Q: What does r2SCAN give for ScMg2Al (Cmcm)?
A: The reflectance (450 nm) is 53 %, the reflectance (550 nm) is 59 %, the reflectance (633 nm) is 63 % and the reflectance (650 nm) is 64 %.

Q: What does r2SCAN give for ZrNi₃Si₂ (P6/mmm)?
A: The reflectance (450 nm) is 44 %, the reflectance (550 nm) is 44 %, the reflectance (633 nm) is 46 % and the reflectance (650 nm) is 48 %.

Q: What does r2SCAN give for CsPtUO₆ (Imma)?
A: The reflectance (450 nm) is 26 %, the reflectance (550 nm) is 21 %, the reflectance (633 nm) is 18 % and the reflectance (650 nm) is 17 %.

Task: estimate the r2SCAN result for ordered Hf₀.₂₅Zr₀.₅Ti₀.₂₅N (P2/m).
Answer: reflectance (450 nm) 61 %, reflectance (550 nm) 84 %, reflectance (633 nm) 89 % and reflectance (650 nm) 89 %